Computed values

| Crystal | Symmetry | Theory | Depth of the other spin channel's band edge below the valence band maximum [eV] | E_CBM(opposite spin) − E_CBM [eV] |
|---|---|---|---|---|
| Cu₂NiV₃(PO₄)₆ | P1 | r2SCAN+U | 0.55 | 1.62 |
| YFeO4 | I41/amd | r2SCAN+U | 1.24 | 0.97 |
| Rb₂Np(PO₄)₂ | P3̄ | r2SCAN+U | 0.87 | 0.43 |
| C₁₃H₁₁CuN₃O₂S | P1̄ | r2SCAN+rVV10 | 0.02 | 0.58 |
| V₃O₄F₂ | P1̄ | r2SCAN+U | 2.25 | 1.30 |
| K₂MnU₃O₁₁ | R3̄c | r2SCAN+U | 0.45 | 0.03 |
| K₄AmO₄ | C2/m | r2SCAN | 1.86 | 0.03 |